Calculated properties

r²SCAN+rVV10//rev-vdW-DF2 gives the reaction MoO2(acac)2* → MoO(acac)2* + O* on Mo(321) precovered with 7.8 H per nm² (1.67 nm² cell, acac: acetylacetonate) (remark: the same calculation in rev-vdW-DF2 missed its lab check on clean surfaces' barriers; the barrier may be far too high, as the path may not begin at the reactant's lowest pose; no saddle was found on the path) a maximum energy along the proposed reaction path, relative to the adsorbed reactant of 1.08 eV and an Ea,app along the proposed path (gas-phase reactant as reference) of -6.08 eV. rev-vdW-DF2 gives the reaction Ta(CH3)3Cl2* → Ta(CH3)2Cl2* + CH3* on Si-terminated TaSi2(10-12) precovered with 11.8 Si per nm² (1.53 nm² cell) (remark: this method missed its lab check on clean surfaces' barriers; the surface itself rearranges; no saddle, as the path falls straight to the products; further bonds break past the saddle) a maximum energy along the proposed reaction path, relative to the adsorbed reactant of 0.01 eV and an Ea,app along the proposed path (gas-phase reactant as reference) of -0.73 eV.